DFT results

orthorhombic cesium nickel sulfide Cs2Ni3S4 (Fmmm, #69)
functional: DFT (r2SCAN)
volume: 24.5 Å³ per atom

hexagonal LaH3O3, (0001)-oriented surface, slab thickness = 3.8 Å
functional: r2SCAN+D3(BJ)+SOC
ionization potential: 6.20 eV

MgCdZn4O6 (Pm), Li substituting for Mg, 1 in 4
functional: DFT (r2SCAN)
lattice constant a: 5.661 Å
lattice constant b: 3.255 Å
lattice constant c: 8.057 Å
mean distance from the doped site to its 4 nearest neighbours: 2.011 Å
change in volume per atom: -0.722 %

trigonal LaAgSeSO8 (P3m1, #156)
functional: SevenNet-0 (machine-learned potential)
volume: 16.4 Å³ per atom

cubic Ti3In intermetallic (Fm-3m, #225)
functional: DFT (r2SCAN)
density of states within about 0.2 eV of the Fermi level: 0.845 states/eV per atom
mean Fermi velocity: 2.597 10⁵ m/s
spin polarisation near the Fermi level: -30.65 %
largest spin moment on one atom: 1.387 μB

tetragonal CaZn2Al2 intermetallic (I4/mmm, #139), (100)-oriented surface, slab thickness = 4.1 Å
functional: PET-OMat-S (machine-learned potential)
surface energy: 0.93 J/m²

hexagonal hafnium palladium arsenide HfPdAs (P-62m, #189), (10-10)-oriented surface, slab thickness = 5.7 Å
functional: DFT (r2SCAN)
density of states within about 0.2 eV of the Fermi level: 0.744 states/eV per atom

ZnWO4 (P21/c), (010) surface, 9.3 Å film
functional: r2SCAN+SOC
computed smallest direct gap: 3.372 eV